{"formula": "initially bare TiN(100), after 5.6 exchanges per nm² of N for O", "case": "one impact of a neutral 25 eV Ar atom, incident along the normal, aimed at a point 0.1 Å from the highest Ti atom, on a line that passes 0.10 Å from Ti 0.2 Å below the top and 1.94 Å from N at the top, slab at 0 K, depths below the host's highest atom, negative above it", "xc": "r²SCAN molecular dynamics", "remark": "one trajectory, not a mean", "net potential-energy increase ΔE_p after 44.9 fs [eV]": 14.46, "net potential-energy increase ΔE_p after 63.5 fs [eV]": 13.98, "net potential-energy increase ΔE_p after 81.6 fs [eV]": 12.69, "net potential-energy increase ΔE_p after 98.6 fs [eV]": 7.50, "net potential-energy increase ΔE_p after 114.1 fs [eV]": 9.39, "net potential-energy increase ΔE_p after 130.9 fs [eV]": 10.21}
{"formula": "bare W(110) slab", "case": "one impact of a neutral 50 eV Ar atom, incident along the normal, aimed at a point 0.1 Å from the middle of the widest gap between the top atoms, on a line that passes 1.57 Å from W at the top and 1.73 Å from W at the top, slab at 0 K, depths below the host's highest atom, negative above it", "xc": "r²SCAN molecular dynamics", "remark": "one trajectory, not a mean", "net potential-energy increase ΔE_p after 0.8 fs [eV]": -0.02, "net potential-energy increase ΔE_p after 5 fs [eV]": 0.05, "net potential-energy increase ΔE_p after 9.2 fs [eV]": 0.49, "net potential-energy increase ΔE_p after 13.4 fs [eV]": 1.89, "net potential-energy increase ΔE_p after 17.8 fs [eV]": 5.69, "net potential-energy increase ΔE_p after 22.4 fs [eV]": 16.73}
{"formula": "α-quartz SiO2(10-10) with 7.6 vicinal silanols per nm²", "case": "recoil ejection of Si(OH) from the surface, kick along the outward normal to the group Si(OH) as a whole, which has 3 Si-O bonds to the surface and whose Si lies 1.35 Å below the highest atom, 1.31 nm² cell at 0 K, one trajectory after a recoil of 26.13 eV", "xc": "r²SCAN molecular dynamics", "net potential-energy increase ΔE_p after 5.13 fs [eV]": 2.80, "net potential-energy increase ΔE_p after 10.42 fs [eV]": 7.11, "net potential-energy increase ΔE_p after 17.06 fs [eV]": 10.99, "net potential-energy increase ΔE_p after 23.34 fs [eV]": 13.10, "net potential-energy increase ΔE_p after 32.02 fs [eV]": 15.22, "net potential-energy increase ΔE_p after 42.38 fs [eV]": 16.82}
{"formula": "hydrogen-terminated silicon (110) surface (one H per topmost atom) after replacing 2.4 hydrogen atoms per square nanometer with fluorine", "case": "recoil ejection of SiF from the surface, kick along the outward normal to the group SiF as a whole, which has 3 Si-Si bonds to the surface and whose Si lies 1.31 Å below the highest atom, 1.25 nm² cell at 0 K, one trajectory after a recoil of 10.07 eV", "xc": "r²SCAN molecular dynamics", "net potential-energy increase ΔE_p after 92.09 fs [eV]": 7.33, "net potential-energy increase ΔE_p after 119.09 fs [eV]": 7.67}
{"formula": "amorphous HfO2 with 6.7 OH per nm², then with OH replaced by Cl at 3.3 per nm²", "case": "recoil ejection of HfCl2 from the surface, kick along the outward normal to the group HfCl2 as a whole with ligands that it shared with its neighbours, which has 5 Hf-O and 2 Cl-Hf bonds to the surface and whose Hf lies 3.39 Å below the highest atom, 1.19 nm² cell at 0 K, one trajectory after a recoil of 19.18 eV", "xc": "r²SCAN molecular dynamics", "remark": "may be off, as the trajectory didn't conserve energy well; a learned potential made the glass", "net potential-energy increase ΔE_p after 14.8 fs [eV]": 2.75, "net potential-energy increase ΔE_p after 29.8 fs [eV]": 5.77, "net potential-energy increase ΔE_p after 46.3 fs [eV]": 7.80, "net potential-energy increase ΔE_p after 67.3 fs [eV]": 9.27, "net potential-energy increase ΔE_p after 88.3 fs [eV]": 9.86, "net potential-energy increase ΔE_p after 112.3 fs [eV]": 10.50}
{"formula": "(111)-oriented copper with 9.1 × 10¹⁴ oxygen atoms/cm² added to its bare surface", "case": "recoil ejection of Cu from the surface, kick along the outward normal to the Cu atom, which has 6 Cu-Cu and 2 Cu-O bonds to the surface and lies 0.75 Å below the highest atom, 0.66 nm² cell at 0 K, one trajectory after a recoil of 7.825 eV", "xc": "r²SCAN molecular dynamics", "remark": "may be off, as the trajectory didn't conserve energy well", "net potential-energy increase ΔE_p after 108.06 fs [eV]": 5.82, "net potential-energy increase ΔE_p after 135.06 fs [eV]": 5.87, "net potential-energy increase ΔE_p after 162.06 fs [eV]": 5.92}